VNi2Ga (P4/mmm), (110) surface, 7.4 Å film / DFT (PBEsol) / density of states within about 0.2 eV of the Fermi level: 0.878 states/eV per atom